With transition-state theory on HSE06-D3(BJ)//r²SCAN+rVV10, we obtain for the reaction GeH4(g) → GeH3* + H* (dissociative adsorption) at two neighbouring rebonded atoms at a step's foot (bare Ge and bare Ge) on H-covered Si(001)-(2×1) with rebonded SB step edges, apart from the reacting sites (4.73 nm² supercell) (remark: r2SCAN+rVV10 missed its lab check on barriers) a log10 of the reaction rate per free site in s⁻¹ from the gas at 1 Torr and 400 °C of 4.5, a log10 of the reaction rate per free site in s⁻¹ from the gas at 1 Torr and 600 °C of 4.2, a log10 of the reaction rate per free site in s⁻¹ from the gas at 1 Torr and 800 °C of 4.1, a log10 of the reaction rate per free site in s⁻¹ from the gas at 1 Torr and 1000 °C of 4.0, a log₁₀ of the first-order rate constant for reaction from the adsorbed state, in s⁻¹, at 400 °C of 10.9 and a log₁₀ of the first-order rate constant for reaction from the adsorbed state, in s⁻¹, at 600 °C of 11.1.
Calculations on the abstraction reaction SiH3N(CH3)2 + Cl → SiH3N(CH2)(CH3) + HCl in the gas phase with ωB97X-D3(BJ) yield a length of the newly formed Cl–H bond in the second product of 1.28 Å, a Mayer bond order of the second product's new chlorine–hydrogen bond of 0.99 and a q(Cl) (Hirshfeld, second product) of -0.13 e.
Calculations on N_O in amorphous In-Ga oxide (In:Ga = 3:1) (average over sites) with DFT-HSE06 (remark: a learned potential made the glass; not checked against measurements, and a related check on crystals missed; a single hole may be bound too weakly) yield a (+/0) donor level below the conduction band of 0.27 eV, a (0/-) acceptor level below the conduction band of 0.65 eV, a (+/0) donor level above the valence band of 2.01 eV and a (0/-) acceptor level above the valence band of 1.63 eV.
With HSE06//r²SCAN+rVV10, we obtain for the clean amorphous HfO2 surface after O-to-S exchange at 7.5 sites per nm² (1.20 nm² supercell) (remark: a rebuilt layer, which a real surface needn't reach; one patch of a glass that a learned potential made; the slab may be too thin) a highest occupied energy level in the top half of the slab with respect to vacuum of -7.46 eV and a lowest unoccupied state in the upper half of the slab, referenced to the vacuum level of -3.88 eV.
With HSE06 on r²SCAN geometries, we obtain for the F-43m phase of InP with Be-for-In substitution at 6.25% of the In positions (doping level 1.2×10²¹ cm⁻³) (periodically repeated neutral impurity, at the pure host's r2SCAN+rVV10 lattice constants, SOC not included) (remark: not checked against measurements) an impurity potential seen by holes 0.25 eV from E_V at a crystal momentum transfer of 0.76 Å⁻¹ (rms matrix element × V_cell) of 6 eV Å³.
With HSE06-D3//r²SCAN+rVV10, we obtain for AlMe2(OiPr) adsorbed on fluorinated α-Al2O3(0001), with 15.3 bridging F per nm² (0.73 intact molecules per nm²) (remark: not checked against measurements; counts from the monomer, though the vapour can be largely dimers) an adsorption energy, defined as E(adsorbate/surface) − E(surface) − E(free adsorbate) of -0.62 eV.
With DFT-PBEsol, we obtain for rs-MgO (16-f.u. supercell, 8 Mg replaced with Be) (lowest-energy configuration found, zero stress, space group P1) (remark: not checked against measurements; the rock-salt cell is probably only metastable; the rock-salt cell is far from its ideal form) a lowest non-acoustic phonon frequency at the gamma point (32-atom cell, LO-TO splitting omitted) of 116 cm^-1 and an ω_max(Γ) (optical modes, 32-atom cell, no LO-TO splitting) of 1147 cm^-1.
Calculations on an excess Be atom in non-crystalline Al2O3 (q = 0, ensemble mean over amorphous models, lowest-energy site in each) with DFT-r2SCAN (remark: a learned potential made the glass) yield a net Bader charge of Be of 1.69 e and a net spin moment of 0 μ_B.